compound, space group, theory, result
tetragonal Ag4Au8Ca, No. 139, r2SCAN, states at the Fermi level per eV per atom of its element (Ca 3d) 0.20; states at the Fermi level per eV per atom of its element (Ag 4d) 0.049; states at the Fermi level per eV per atom of its element (Au 5d) 0.060
orthorhombic SbSe5SnSr2, No. 36, r2SCAN+rVV10, states at the Fermi level per eV per atom of its element (Sr 4d) 0.046; states at the Fermi level per eV per atom of its element (Sn 5s) 0.18; states at the Fermi level per eV per atom of its element (Sn 5p) 0.085; states at the Fermi level per eV per atom of its element (Sb 5s) 0.007; states at the Fermi level per eV per atom of its element (Sb 5p) 0.49; states at the Fermi level per eV per atom of its element (Se 4p) 0.11
La5Si3, I4/mcm, r2SCAN, states at the Fermi level per eV per atom of its element (La 5d) 0.97; states at the Fermi level per eV per atom of its element (La 4f) 0.092; states at the Fermi level per eV per atom of its element (Si 3p) 0.17
rhombohedral Au4MgSc2Sr, No. 166, r2SCAN, states at the Fermi level per eV per atom of its element (Sr 4d) 0.67; states at the Fermi level per eV per atom of its element (Sc 3d) 1.08; states at the Fermi level per eV per atom of its element (Au 5d) 0.064